Calculations on Sc₂InGa₂ (space group P4/mbm, #127) with r²SCAN yield a Ga 4s electron count per atom (filled states) of 1.1, an occupied Ga 4s band center relative to the Fermi level of -6.78 eV, a Ga 4p electron count per atom (filled states) of 2.5 and an occupied Ga 4p band center relative to the Fermi level of -2.74 eV. Calculations on La2PtAu3Sn4 (space group P-4m2) with r²SCAN yield an Au 5d electron count per atom (filled states) of 9.6, an occupied Au 5d band center relative to the Fermi level of -5.32 eV, a Sn 5s electron count per atom (filled states) of 1.5, an occupied Sn 5s band center relative to the Fermi level of -7.71 eV, a Sn 5p electron count per atom (filled states) of 2.8 and an occupied Sn 5p band center relative to the Fermi level of -3.37 eV. Calculations on Ca₂ZnSnO₅ (space group Cmc2₁, #36) with r²SCAN yield a Zn 3d electron count per atom (filled states) of 9.9, an occupied Zn 3d band center relative to the valence band maximum of -4.13 eV, a Sn 5s electron count per atom (filled states) of 0.7, an occupied Sn 5s band center relative to the valence band maximum of -6.51 eV, a Sn 5p electron count per atom (filled states) of 0.9 and an occupied Sn 5p band center relative to the valence band maximum of -3.86 eV. Calculations on C₁₂H₁₀Cl₂N₄Zn (space group C2/c, #15) with r2SCAN+rVV10 yield a Zn 3d electron count per atom (filled states) of 10, an occupied Zn 3d band center relative to the valence band maximum of -4.98 eV, a C 2p electron count per atom (filled states) of 2.8, an occupied C 2p band center relative to the valence band maximum of -4.97 eV, a N 2p electron count per atom (filled states) of 3.5 and an occupied N 2p band center relative to the valence band maximum of -5.44 eV. With r²SCAN, we obtain for Pa2Np2S7 (space group Cm) a Pa 6d electron count per atom (filled states) of 2.4, a Pa 5f electron count per atom (filled states) of 1.7, an occupied Pa 5f band center relative to the valence band maximum of -1.59 eV, a Np 6d electron count per atom (filled states) of 2.0, a Np 5f electron count per atom (filled states) of 4.2 and an occupied Np 5f band center relative to the valence band maximum of -0.78 eV. With r²SCAN, we obtain for Ca₂Ir₃PtSi₄ (space group P-4m2, #115) an Ir 5d electron count per atom (filled states) of 8.2, an occupied Ir 5d band center relative to the Fermi level of -3.47 eV, a Pt 5d electron count per atom (filled states) of 9.0, an occupied Pt 5d band center relative to the Fermi level of -4.68 eV, a Si 3p electron count per atom (filled states) of 2.9 and an occupied Si 3p band center relative to the Fermi level of -4.32 eV. With r²SCAN, we obtain for LaFeCuSi2 (space group I-4m2) a Cu 3d electron count per atom (filled states) of 9.7, an occupied Cu 3d band center relative to the Fermi level of -3.68 eV, a Si 3p electron count per atom (filled states) of 3.1 and an occupied Si 3p band center relative to the Fermi level of -3.14 eV. With r2SCAN+rVV10, we obtain for K₅AuAs₂ (space group P6₃/mmc, #194) a K 3p electron count per atom (filled states) of 6.0, an occupied K 3p band center relative to the valence band maximum of -14.93 eV, an Au 5d electron count per atom (filled states) of 9.7, an occupied Au 5d band center relative to the valence band maximum of -3.96 eV, an As 4s electron count per atom (filled states) of 1.8 and an occupied As 4s band center relative to the valence band maximum of -9.51 eV. With r²SCAN, we obtain for La₃RhSn (space group Pnma, #62) a La 5d electron count per atom (filled states) of 2.1, an occupied La 5d band center relative to the Fermi level of -1.81 eV, a La 4f electron count per atom (filled states) of 0.2, an occupied La 4f band center relative to the Fermi level of -1.72 eV, a Rh 4d electron count per atom (filled states) of 8.3 and an occupied Rh 4d band center relative to the Fermi level of -2.80 eV. Calculations on VFeRuIr (space group Pmmm, #47) with r²SCAN yield a V 3d electron count per atom (filled states) of 3.8, an occupied V 3d band center relative to the Fermi level of -2.58 eV, a Fe 3d electron count per atom (filled states) of 6.5, an occupied Fe 3d band center relative to the Fermi level of -3.20 eV, a Ru 4d electron count per atom (filled states) of 7.4 and an occupied Ru 4d band center relative to the Fermi level of -2.95 eV. Calculations on GdCmZr₂O₇ (space group Imma, #74) with r²SCAN yield a Gd 5d electron count per atom (filled states) of 1.1, an occupied Gd 5d band center relative to the valence band maximum of -3.27 eV, a Gd 4f electron count per atom (filled states) of 7.1, an occupied Gd 4f band center relative to the valence band maximum of -3.35 eV, a per-atom curium 6d orbital population (occupied states) of 1.1 and a centre of the filled Cm 6d band with respect to the valence band maximum of -3.33 eV. With r2SCAN+rVV10, we obtain for Ba₄PbSe₅ (space group I4, #79) a Ba 5p electron count per atom (filled states) of 6.0, an occupied Ba 5p band center relative to the valence band maximum of -11.92 eV, a Pb 6s electron count per atom (filled states) of 1.9, an occupied Pb 6s band center relative to the valence band maximum of -6.65 eV, a Pb 6p electron count per atom (filled states) of 1.7 and a Se 4p electron count per atom (filled states) of 5.3.